Q: What does the study of a defect (r2SCAN, against HSE06's band edges) give for a manganese interstitial defect (Mn_i) in B4C (space group Cm, monoclinic)?
A: The mid-gap defect formation energy in the most favourable chemical-potential limit is 4.92 eV and the energy to form the interstitial from its elemental reservoir at a mid-gap Fermi level is 4.14 eV.

Q: What does the study of a defect (r2SCAN, against HSE06's band edges) give for substitutional palladium on the indium site (PdIn) in In2AlP3 (space group I-4m2, tetragonal)?
A: The mid-gap defect formation energy in the most favourable chemical-potential limit is 2.14 eV and the defect formation energy E_f (most stable site, E_F at mid-gap, growth conditions favoring the defect) is 2.14 eV.

Q: What does the study of a defect (r2SCAN, against HSE06's band edges) give for a zinc interstitial defect (Zn_i) in InGa2AlO6 (space group C2/c, monoclinic)?
A: The mid-gap defect formation energy in the most favourable chemical-potential limit is 1.00 eV and the energy to form the interstitial from its elemental reservoir at a mid-gap Fermi level is 0.35 eV.

Task: estimate the the study of a defect (r2SCAN, against HSE06's band edges) result for a zinc interstitial defect (Zn_i) in Cd2OTe (space group I-42d, tetragonal).
Answer: mid-gap defect formation energy in the most favourable chemical-potential limit 0.17 eV and energy to form the interstitial from its elemental reservoir at a mid-gap Fermi level -0.59 eV